Relaxed structures from a DFT study of B on C's site next to Mg on Si's site in SiC (P63mc)

They can include metastable forms and reference structures, such as a clean host or a free molecule. Learned potentials proposed many of the starting structures, and made any amorphous part.

A periodic cell (BC199MgSi199, charge -3), relaxed in HSE06:
400
Lattice="15.3638 0 0 -7.6819 13.3055 0 0 0 20.1123" pbc="T T T"
Si -1.536 2.663 -0.001
Si 1.536 2.663 -0.001
Si -3.072 5.323 0.001
Si 0 5.323 -0.001
Si 3.071 5.323 0.001
Si -4.608 7.983 -0.001
Si -1.536 7.983 -0.001
Si 1.536 7.983 -0.001
Si 4.608 7.983 -0.001
Si -3.072 10.644 -0.001
Si 0 10.643 0.001
Si 3.072 10.644 -0.001
C 0 0 1.883
C 3.071 -0.001 1.88
C 6.145 0 1.881
C 9.218 0 1.881
C 12.292 -0.001 1.88
C -1.535 2.662 1.883
C 1.535 2.662 1.883
C 4.609 2.661 1.881
C 7.682 2.661 1.878
C 10.755 2.661 1.881
C -3.071 5.323 1.885
C 0 5.323 1.885
C 3.071 5.323 1.885
C 6.145 5.323 1.881
C 9.218 5.323 1.881
C -4.608 7.985 1.883
C -1.536 7.983 1.885
C 1.536 7.983 1.885
C 4.608 7.985 1.883
C 7.682 7.985 1.88
C -6.146 10.645 1.883
C -3.073 10.643 1.883
C 0 10.643 1.885
C 3.073 10.643 1.883
C 6.146 10.645 1.883
Si 0 1.774 2.515
Si 3.072 1.774 2.511
Si 6.148 1.776 2.515
Si 9.216 1.776 2.515
Si 12.291 1.774 2.511
Si -1.537 4.435 2.517
Si 1.537 4.435 2.517
Si 4.61 4.435 2.514
Si 7.682 4.433 2.515
Si 10.754 4.435 2.514
Si -3.073 7.096 2.517
Si 0 7.097 2.517
Si 3.073 7.096 2.517
Si 6.146 7.097 2.511
Si 9.218 7.097 2.511
Si -4.609 9.758 2.515
Si -1.536 9.758 2.517
Si 1.536 9.758 2.517
Si 4.609 9.758 2.515
Si 7.682 9.757 2.514
Si -6.145 12.419 2.514
Si -3.074 12.419 2.511
Si 0 12.419 2.514
Si 3.073 12.419 2.511
Si 6.145 12.419 2.514
C 0 1.773 4.403
C 3.069 1.772 4.395
C 6.146 1.775 4.399
C 9.217 1.775 4.399
C 12.295 1.772 4.395
C -1.537 4.435 4.406
C 1.536 4.435 4.406
C 4.609 4.436 4.4
C 7.682 4.434 4.399
C 10.755 4.436 4.4
C -3.073 7.097 4.406
C 0 7.097 4.407
C 3.073 7.097 4.406
C 6.146 7.101 4.395
C 9.218 7.101 4.395
C -4.61 9.758 4.403
C -1.537 9.758 4.406
C 1.536 9.758 4.406
C 4.61 9.758 4.403
C 7.682 9.759 4.403
C -6.147 12.418 4.403
C -3.077 12.417 4.395
C 0 12.418 4.4
C 3.077 12.417 4.395
C 6.147 12.418 4.403
Si 0 0 5.03
Si 3.073 0 5.029
Si 6.141 0.001 5.026
Si 9.223 0.001 5.025
Si 12.291 0 5.029
Si 1.537 2.659 5.03
Si 4.607 2.657 5.026
Si 10.756 2.657 5.025
Si 13.826 2.659 5.03
Si 0 5.321 5.032
Si 3.076 5.32 5.034
Si 6.148 5.326 5.026
Si 9.215 5.326 5.026
Si 12.287 5.32 5.034
Si -1.538 7.984 5.032
Si 1.537 7.984 5.032
Si 4.611 7.984 5.03
Si 7.682 7.983 5.029
Si 10.752 7.984 5.03
Si -6.146 10.645 5.03
Si -3.074 10.647 5.03
Si 0 10.649 5.034
Si 3.074 10.647 5.03
Si 6.146 10.645 5.03
Si 7.682 2.661 5.052
C 0 0 6.912
C -1.535 2.66 6.909
C 1.534 2.66 6.909
C 4.597 2.653 6.889
C 7.682 2.661 6.926
C 10.766 2.653 6.889
C 0 5.322 6.914
C 3.074 5.322 6.914
C 6.147 5.337 6.889
C 9.217 5.337 6.889
C 12.289 5.322 6.914
C -4.609 7.986 6.909
C -1.537 7.984 6.914
C 1.536 7.984 6.914
C 4.609 7.986 6.91
C 7.682 7.987 6.91
C -6.146 10.645 6.912
C -3.075 10.644 6.909
C 0 10.647 6.914
C 3.075 10.644 6.91
C 6.146 10.645 6.912
C -4.612 13.304 6.91
C -1.549 13.3 6.889
C 1.549 13.3 6.889
C 4.612 13.304 6.91
Si 1.538 0.887 7.545
Si 4.615 0.891 7.542
Si 10.749 0.891 7.542
Si 13.826 0.887 7.545
Si 0 3.545 7.545
Si -1.54 6.208 7.547
Si 1.539 6.208 7.547
Si 7.682 6.203 7.542
Si -3.076 8.872 7.545
Si 0 8.874 7.547
Si 3.076 8.872 7.545
Si 6.146 8.869 7.545
Si 9.217 8.869 7.545
Si -4.608 11.533 7.545
Si 4.608 11.533 7.545
Si 7.682 11.532 7.544
Si 7.682 0.858 7.555
Si 3.077 3.543 7.552
Si 12.286 3.543 7.552
Si 6.12 3.563 7.555
Si 9.243 3.563 7.555
Si 4.616 6.208 7.552
Si 10.747 6.208 7.552
Si -1.539 11.539 7.552
Si 1.539 11.538 7.552
C 7.682 0.67 9.348
C 5.957 3.657 9.348
C 9.407 3.657 9.348
C 1.533 0.885 9.435
C 4.608 0.887 9.43
C 10.755 0.887 9.43
C 13.83 0.885 9.435
C 0 3.548 9.433
C 3.032 3.544 9.436
C 12.332 3.544 9.436
C -1.534 6.211 9.435
C 1.534 6.211 9.435
C 4.593 6.247 9.436
C 7.682 6.21 9.43
C 10.771 6.247 9.436
C -3.073 8.871 9.433
C 0 8.868 9.435
C 3.073 8.871 9.433
C 6.146 8.875 9.435
C 9.217 8.875 9.435
C -4.613 11.53 9.435
C -1.561 11.499 9.436
C 1.561 11.499 9.436
C 4.613 11.53 9.435
C 7.682 11.532 9.435
Si 4.607 2.684 10.046
Mg 7.682 2.661 9.996
Si 10.757 2.684 10.046
Si 6.125 5.314 10.046
Si 9.239 5.314 10.046
Si -1.518 13.292 10.046
Si 1.518 13.292 10.046
Si 0 0 10.056
Si 3.082 0.006 10.055
Si 12.281 0.006 10.055
Si -1.526 2.663 10.057
Si 1.526 2.663 10.057
Si 0 5.322 10.053
Si 3.077 5.32 10.052
Si 12.287 5.32 10.052
Si -4.603 7.992 10.057
Si -1.537 7.984 10.053
Si 1.537 7.984 10.053
Si 4.603 7.992 10.057
Si 7.682 7.972 10.055
Si -6.146 10.645 10.056
Si -3.077 10.635 10.057
Si 0 10.649 10.052
Si 3.077 10.635 10.057
Si 6.146 10.645 10.056
C 0 -0.001 11.944
C -1.523 2.659 11.945
C 1.523 2.659 11.945
C 4.568 2.659 11.941
C 10.796 2.659 11.941
C -3.072 5.323 11.943
C 0 5.323 11.942
C 3.071 5.323 11.943
C 6.127 5.359 11.941
C 9.237 5.359 11.941
C -4.605 7.997 11.945
C -1.536 7.984 11.942
C 1.536 7.984 11.942
C 4.605 7.997 11.945
C 7.682 7.99 11.944
C -6.147 10.645 11.944
C -3.082 10.634 11.945
C 0 10.643 11.943
C 3.082 10.634 11.945
C 6.147 10.645 11.944
C -4.614 13.303 11.944
C -1.559 13.271 11.941
C 1.558 13.271 11.941
C 4.614 13.303 11.944
B 7.682 2.661 12.123
Si 0 1.775 12.572
Si 3.067 1.78 12.565
Si 6.127 1.764 12.572
Si 9.236 1.764 12.572
Si 12.297 1.78 12.565
Si -1.539 4.434 12.565
Si 1.539 4.434 12.565
Si 4.623 4.427 12.563
Si 10.74 4.427 12.563
Si 7.682 4.457 12.572
Si -3.076 7.095 12.565
Si 0 7.097 12.565
Si 3.075 7.095 12.565
Si 6.138 7.099 12.565
Si 9.226 7.099 12.565
Si -4.609 9.757 12.572
Si -1.536 9.761 12.565
Si 1.536 9.761 12.565
Si 4.609 9.757 12.572
Si 7.682 9.756 12.568
Si -6.144 12.419 12.568
Si -3.071 12.411 12.565
Si 0 12.435 12.563
Si 3.071 12.411 12.565
Si 6.144 12.419 12.568
C 6.097 1.746 14.5
C 9.267 1.746 14.5
C 0 1.773 14.467
C 3.061 1.772 14.465
C 12.303 1.772 14.465
C -1.536 4.435 14.463
C 1.536 4.435 14.463
C 4.613 4.433 14.468
C 10.751 4.433 14.468
C 7.682 4.491 14.5
C -3.073 7.097 14.463
C 0 7.097 14.462
C 3.073 7.097 14.463
C 6.141 7.108 14.465
C 9.223 7.108 14.465
C -4.61 9.758 14.467
C -1.537 9.757 14.463
C 1.536 9.757 14.463
C 4.61 9.758 14.467
C 7.682 9.76 14.464
C -6.148 12.418 14.464
C -3.08 12.409 14.465
C 0 12.423 14.468
C 3.08 12.409 14.465
C 6.147 12.418 14.464
Si 7.682 2.661 14.982
Si 0 0 15.08
Si 3.074 0.001 15.078
Si 6.135 0.001 15.089
Si 9.229 0.001 15.089
Si 12.29 0.001 15.078
Si -1.536 2.66 15.081
Si 1.536 2.66 15.081
Si 4.605 2.652 15.089
Si 10.759 2.652 15.089
Si 0 5.321 15.078
Si 3.08 5.318 15.077
Si 6.151 5.331 15.089
Si 9.212 5.331 15.089
Si 12.283 5.318 15.077
Si -4.61 7.984 15.081
Si -1.537 7.984 15.078
Si 1.537 7.984 15.078
Si 4.61 7.984 15.081
Si 7.682 7.982 15.078
Si -6.146 10.645 15.08
Si -3.074 10.645 15.081
Si 3.074 10.645 15.081
Si 6.146 10.645 15.08
Si 0 10.653 15.077
C 7.682 2.661 16.939
C 0 0 16.971
C 3.072 0 16.971
C 12.291 0 16.971
C -1.535 2.663 16.973
C 1.535 2.663 16.973
C 4.601 2.666 16.982
C 10.763 2.666 16.982
C -3.07 5.324 16.971
C 0 5.323 16.97
C 3.07 5.324 16.971
C 6.137 5.327 16.982
C 9.226 5.327 16.982
C -4.607 7.984 16.973
C -1.536 7.983 16.97
C 1.536 7.983 16.97
C 4.607 7.984 16.973
C 7.682 7.984 16.971
C -6.146 10.645 16.971
C -3.072 10.643 16.973
C 0 10.642 16.971
C 3.072 10.643 16.973
C 6.146 10.645 16.971
C -1.537 13.296 16.982
C 1.537 13.296 16.982
Si 1.537 0.888 17.595
Si 4.612 0.889 17.595
Si 7.682 0.896 17.583
Si 10.751 0.889 17.595
Si 13.826 0.888 17.595
Si 0 3.549 17.596
Si 6.153 3.544 17.583
Si 9.211 3.544 17.583
Si 3.073 3.551 17.6
Si 12.29 3.551 17.6
Si -1.537 6.209 17.595
Si 1.537 6.209 17.595
Si 4.608 6.208 17.6
Si 7.682 6.206 17.595
Si 10.756 6.208 17.6
Si -3.072 8.87 17.596
Si 0 8.871 17.595
Si 3.072 8.87 17.596
Si 6.145 8.869 17.595
Si 9.219 8.869 17.595
Si -4.608 11.532 17.595
Si -1.534 11.531 17.6
Si 1.534 11.531 17.6
Si 4.608 11.532 17.595
Si 7.682 11.532 17.596
C 1.536 0.888 19.489
C 4.608 0.887 19.49
C 7.682 0.888 19.485
C 10.756 0.887 19.49
C 13.828 0.888 19.489
C 0 3.55 19.49
C 6.146 3.548 19.485
C 9.217 3.548 19.485
C 3.07 3.551 19.494
C 12.294 3.551 19.494
C -1.535 6.21 19.49
C 1.535 6.21 19.49
C 4.606 6.211 19.494
C 7.682 6.211 19.49
C 10.758 6.211 19.494
C -3.072 8.87 19.49
C 0 8.869 19.49
C 3.071 8.87 19.49
C 6.145 8.871 19.489
C 9.219 8.871 19.489
C -4.609 11.531 19.489
C -1.536 11.528 19.494
C 1.536 11.528 19.494
C 4.609 11.531 19.489
C 7.682 11.532 19.49
Si 0 0.001 20.11
Si 3.074 0.001 20.108
Si 6.147 0.001 20.107
Si 9.216 0.001 20.107
Si 12.29 0.001 20.108
Si 4.611 2.662 20.107
Si 7.682 2.661 20.106
Si 10.753 2.662 20.107
Si 6.146 5.32 20.107
Si 9.218 5.32 20.107
Si 7.682 7.983 20.108
Si -6.145 10.644 20.11
Si 6.145 10.644 20.11

A periodic cell (BC199MgSi199, charge -1), relaxed in DD-r2SCAN (15.1% exact exchange):
400
Lattice="15.3472 0 0 -7.6736 13.291 0 0 0 20.0951" pbc="T T T"
Si 3.07 0.008 0.002
Si 6.141 0.005 0.001
Si 9.206 0.005 0.001
Si 12.276 0.008 0.002
Si 7.673 2.664 -0.001
Si 0 5.306 0.001
Si -4.605 7.978 -0.001
Si -1.535 7.971 0.001
Si 1.534 7.971 0.001
Si 4.604 7.978 -0.001
Si 7.673 7.983 0
Si -3.068 10.635 0.002
Si 0 10.633 0.001
Si 3.068 10.635 0.002
C 1.694 2.712 1.808
C 13.653 2.712 1.808
B 7.673 12.928 1.753
C 3.123 0.005 1.889
C 6.155 0 1.884
C 9.192 0 1.884
C 12.224 0.005 1.889
C 4.646 2.662 1.882
C 7.673 2.663 1.883
C 10.701 2.662 1.882
C 0 5.298 1.882
C 3.085 5.333 1.88
C 6.144 5.324 1.881
C 9.203 5.324 1.881
C 12.262 5.333 1.88
C -4.604 7.975 1.883
C -1.533 7.969 1.884
C 1.532 7.969 1.884
C 4.604 7.975 1.883
C 7.673 7.982 1.886
C -6.127 10.613 1.884
C -3.061 10.631 1.888
C 0 10.629 1.885
C 3.061 10.631 1.888
C 6.126 10.613 1.884
Mg 0 1.819 2.534
Si 3.095 1.794 2.5
Si 6.152 1.776 2.511
Si 9.195 1.776 2.511
Si 12.251 1.794 2.5
Si -1.556 4.403 2.493
Si 1.555 4.403 2.493
Si 4.611 4.431 2.507
Si 7.673 4.433 2.51
Si 10.736 4.431 2.507
Si -3.071 7.086 2.511
Si 0 7.067 2.51
Si 3.07 7.086 2.511
Si 6.139 7.091 2.512
Si 9.207 7.091 2.512
Si -4.59 9.737 2.518
Si -1.53 9.738 2.513
Si 1.53 9.738 2.513
Si 4.589 9.737 2.518
Si 7.673 9.752 2.523
Si -3.042 12.408 2.516
Si 0 12.402 2.513
Si 3.042 12.408 2.516
Si -6.031 12.389 2.577
Si 6.03 12.389 2.577
C 3.076 1.768 4.405
C 6.142 1.77 4.405
C 9.204 1.77 4.405
C 12.271 1.768 4.405
C -1.537 4.412 4.398
C 1.536 4.412 4.398
C 4.607 4.428 4.401
C 7.673 4.43 4.402
C 10.74 4.428 4.401
C -3.068 7.081 4.403
C 0 7.077 4.401
C 3.068 7.081 4.403
C 6.139 7.088 4.403
C 9.208 7.088 4.403
C -4.6 9.739 4.408
C -1.533 9.739 4.404
C 1.532 9.739 4.404
C 4.599 9.739 4.408
C 7.673 9.75 4.412
C -3.06 12.4 4.408
C 0 12.4 4.405
C 3.06 12.4 4.408
C -6.114 12.393 4.451
C 6.113 12.393 4.451
C 0 1.74 4.583
Si 3.083 0.004 5.041
Si 6.142 -0.001 5.026
Si 9.204 -0.001 5.026
Si 12.264 0.004 5.04
Si 1.522 2.632 5.04
Si 13.825 2.632 5.04
Si 4.602 2.655 5.022
Si 7.673 2.657 5.024
Si 10.745 2.655 5.022
Si 0 5.295 5.01
Si 3.063 5.302 5.018
Si 6.137 5.314 5.022
Si 9.209 5.314 5.022
Si 12.284 5.302 5.018
Si -4.6 7.967 5.025
Si -1.533 7.964 5.021
Si 1.532 7.964 5.021
Si 4.6 7.967 5.025
Si 7.673 7.974 5.025
Si -6.131 10.626 5.042
Si -3.065 10.629 5.026
Si 0 10.628 5.024
Si 3.065 10.629 5.026
Si 6.131 10.626 5.042
Si 0 -0.001 5.057
C 3.076 -0.001 6.923
C 12.271 -0.001 6.923
C 1.55 2.659 6.936
C 4.608 2.657 6.912
C 7.673 2.657 6.91
C 10.739 2.657 6.912
C 13.797 2.659 6.936
C 0 5.308 6.904
C 3.07 5.311 6.908
C 6.139 5.315 6.908
C 9.208 5.315 6.908
C 12.276 5.311 6.908
C -1.534 7.969 6.907
C 1.534 7.969 6.907
C 4.603 7.969 6.91
C 7.673 7.971 6.911
C 10.744 7.969 6.91
C -3.068 10.629 6.911
C 0 10.629 6.909
C 3.068 10.629 6.911
C 6.137 10.622 6.924
C 9.21 10.622 6.924
C -1.533 13.289 6.912
C 1.533 13.289 6.912
C 7.673 13.26 6.948
Si 1.532 0.882 7.546
Si 4.606 0.887 7.542
Si 7.673 0.885 7.537
Si 10.74 0.887 7.542
Si 13.814 0.882 7.546
Si 0 3.535 7.538
Si 3.072 3.541 7.546
Si 6.139 3.542 7.536
Si 9.208 3.542 7.536
Si 12.274 3.541 7.546
Si -1.533 6.194 7.531
Si 1.533 6.194 7.531
Si 4.602 6.198 7.534
Si 7.673 6.199 7.535
Si 10.745 6.198 7.534
Si -3.068 8.856 7.535
Si 0 8.856 7.534
Si 3.067 8.856 7.535
Si 6.137 8.853 7.542
Si 9.21 8.853 7.542
Si -4.603 11.516 7.542
Si -1.534 11.517 7.537
Si 1.534 11.517 7.537
Si 4.603 11.516 7.542
Si 7.673 11.505 7.557
C 1.536 0.882 9.437
C 4.606 0.886 9.432
C 7.673 0.886 9.428
C 10.74 0.886 9.432
C 13.811 0.882 9.437
C 0 3.543 9.432
C 3.075 3.545 9.436
C 6.14 3.544 9.428
C 9.207 3.544 9.428
C 12.272 3.545 9.436
C -1.535 6.2 9.425
C 1.535 6.2 9.425
C 4.604 6.201 9.426
C 7.673 6.201 9.427
C 10.743 6.201 9.426
C -3.069 8.858 9.427
C 0 8.859 9.426
C 3.069 8.858 9.427
C 6.138 8.855 9.431
C 9.209 8.855 9.431
C -4.604 11.516 9.432
C -1.534 11.517 9.428
C 1.534 11.517 9.428
C 4.603 11.516 9.432
C 7.673 11.508 9.444
Si 3.07 -0.001 10.05
Si 6.139 -0.001 10.048
Si 9.207 -0.001 10.048
Si 12.276 -0.001 10.05
Si 1.536 2.657 10.048
Si 7.673 2.658 10.047
Si 13.811 2.657 10.048
Si 0 5.314 10.045
Si 3.07 5.315 10.048
Si 6.139 5.315 10.046
Si 9.208 5.315 10.046
Si 12.277 5.315 10.048
Si -4.604 7.971 10.047
Si -1.534 7.971 10.045
Si 1.534 7.971 10.045
Si 4.603 7.971 10.047
Si 7.673 7.971 10.049
Si -3.069 10.63 10.047
Si 0 10.631 10.047
Si 3.068 10.63 10.047
Si 4.606 2.659 10.05
Si 10.741 2.659 10.05
Si 6.137 10.628 10.053
Si 9.209 10.628 10.053
Si 7.673 13.287 10.051
C 0 -0.001 11.934
C 3.071 -0.001 11.933
C 6.14 -0.001 11.931
C 9.207 -0.001 11.931
C 12.275 -0.001 11.933
C -1.536 2.659 11.932
C 1.535 2.659 11.932
C 4.606 2.659 11.933
C 7.673 2.659 11.931
C 10.741 2.659 11.933
C -3.07 5.319 11.931
C 0 5.318 11.929
C 3.07 5.319 11.931
C 6.139 5.317 11.931
C 9.208 5.317 11.931
C -4.604 7.975 11.931
C -1.534 7.975 11.93
C 1.534 7.975 11.93
C 4.603 7.975 11.931
C 7.673 7.974 11.933
C -6.137 10.631 11.935
C -3.068 10.632 11.931
C 0 10.632 11.931
C 3.068 10.632 11.931
C 6.137 10.631 11.935
Si 0 1.773 12.557
Si 3.07 1.773 12.558
Si 6.14 1.772 12.559
Si 9.207 1.772 12.559
Si 12.277 1.773 12.558
Si -1.535 4.432 12.557
Si 1.534 4.432 12.557
Si 4.604 4.431 12.559
Si 7.673 4.431 12.559
Si 10.742 4.431 12.559
Si -3.069 7.09 12.559
Si 0 7.089 12.559
Si 3.069 7.09 12.559
Si 6.138 7.089 12.56
Si 9.209 7.089 12.56
Si -4.602 9.746 12.56
Si -1.534 9.746 12.56
Si 1.534 9.746 12.56
Si 4.602 9.746 12.56
Si 7.673 9.747 12.561
Si -6.138 12.405 12.559
Si -3.068 12.404 12.559
Si 0 12.404 12.56
Si 3.067 12.404 12.559
Si 6.138 12.405 12.559
C 0 1.776 14.444
C 3.071 1.775 14.445
C 6.14 1.772 14.446
C 9.206 1.772 14.446
C 12.276 1.775 14.445
C -1.535 4.436 14.443
C 1.535 4.436 14.443
C 4.605 4.433 14.447
C 7.673 4.432 14.448
C 10.742 4.433 14.447
C -3.07 7.093 14.447
C 0 7.092 14.448
C 3.069 7.093 14.447
C 6.138 7.091 14.449
C 9.208 7.091 14.449
C -4.602 9.749 14.448
C -1.534 9.748 14.45
C 1.534 9.748 14.45
C 4.602 9.749 14.448
C 7.673 9.749 14.449
C -6.138 12.407 14.447
C -3.067 12.405 14.447
C 0 12.405 14.449
C 3.066 12.405 14.447
C 6.137 12.407 14.447
Si 0 0.005 15.064
Si 3.073 0.002 15.064
Si 6.14 0.001 15.07
Si 9.207 0.001 15.07
Si 12.274 0.002 15.064
Si -1.536 2.665 15.063
Si 1.535 2.665 15.063
Si 4.606 2.659 15.066
Si 7.673 2.659 15.069
Si 10.74 2.659 15.066
Si -3.07 5.322 15.066
Si 0 5.319 15.069
Si 3.069 5.322 15.066
Si 6.139 5.319 15.07
Si 9.208 5.319 15.07
Si -4.604 7.978 15.07
Si -1.535 7.977 15.071
Si 1.534 7.977 15.071
Si 4.603 7.978 15.07
Si 7.673 7.978 15.07
Si -6.137 10.636 15.066
Si -3.068 10.635 15.071
Si 0 10.634 15.072
Si 3.068 10.635 15.071
Si 6.136 10.636 15.066
C 0 0.008 16.945
C 3.076 0.002 16.942
C 12.27 0.002 16.942
C -1.539 2.67 16.938
C 1.538 2.67 16.938
C 4.61 2.661 16.944
C 10.737 2.661 16.944
C -3.072 5.326 16.944
C 3.071 5.326 16.944
C -6.135 10.636 16.946
C 6.134 10.636 16.946
C 6.14 0.002 16.953
C 9.206 0.002 16.953
C 7.673 2.661 16.951
C 0 5.32 16.95
C 6.14 5.321 16.951
C 9.207 5.321 16.951
C -4.605 7.98 16.953
C -1.535 7.978 16.954
C 1.534 7.978 16.954
C 4.604 7.98 16.953
C 7.673 7.98 16.953
C -3.069 10.636 16.955
C 0 10.635 16.955
C 3.068 10.636 16.955
Si 1.548 0.901 17.559
Si 4.606 0.891 17.582
Si 7.673 0.89 17.583
Si 10.74 0.891 17.582
Si 13.799 0.901 17.559
Si 0 3.547 17.583
Si 6.14 3.548 17.581
Si 9.207 3.548 17.581
Si 3.079 3.554 17.569
Si 12.268 3.554 17.569
Si -1.535 6.204 17.583
Si 1.535 6.204 17.583
Si 4.605 6.208 17.581
Si 7.673 6.208 17.583
Si 10.742 6.208 17.581
Si -3.069 8.864 17.585
Si 0 8.862 17.585
Si 3.068 8.864 17.585
Si 6.138 8.866 17.582
Si 9.209 8.866 17.582
Si -4.603 11.525 17.582
Si -1.534 11.522 17.585
Si 1.534 11.522 17.585
Si 4.602 11.525 17.582
Si 7.673 11.519 17.559
C 1.559 0.907 19.43
C 13.787 0.907 19.43
C 3.092 3.561 19.437
C 12.255 3.561 19.437
C 7.673 11.504 19.444
C 4.608 0.891 19.471
C 7.673 0.891 19.471
C 10.738 0.891 19.471
C 0 3.542 19.466
C 6.144 3.551 19.468
C 9.202 3.551 19.468
C -1.536 6.203 19.471
C 1.535 6.203 19.471
C 4.608 6.211 19.469
C 7.673 6.211 19.471
C 10.738 6.211 19.469
C -3.069 8.864 19.474
C 0 8.861 19.474
C 3.068 8.864 19.474
C 6.138 8.867 19.472
C 9.209 8.867 19.472
C -4.602 11.524 19.473
C -1.534 11.522 19.474
C 1.533 11.522 19.474
C 4.602 11.524 19.473
Si 0 0.04 19.973
Si 1.563 2.675 20.091
Si 4.609 2.668 20.093
Si 10.738 2.668 20.093
Si 13.784 2.675 20.091
Si 3.076 5.318 20.091
Si 6.14 5.322 20.093
Si 9.207 5.322 20.093
Si 12.271 5.318 20.091
Si -6.136 10.64 20.092
Si 6.135 10.64 20.092
